First-principles data

1. UGeTe(100) surface (space group I4/mmm), 8.1 Å film: PBEsol average nearest-neighbor distance 2.885 angstrom, vertical distance between the film's topmost and bottommost nuclei 6.795 angstrom, minimum atomic pair distance r_min 2.681 angstrom
2. RuIrO4(010) surface (space group Cmmm), 9.5 Å film: LDA (VWN) density of states within about 0.2 eV of the Fermi energy 0.576 states/eV per atom
3. Cs2ZnPo2 (space group C2/c), potassium replacing cesium (K_Cs), 1 in 12: MS1 theoretical largest E_g near the Fermi energy 1.656 eV, theoretical energy gap between occupied and unoccupied states 1.656 eV
4. AlB2-type magnesium diboride, chromium replacing magnesium (Cr_Mg), 1 in 8: PBEsol energy of substitution -0.42 eV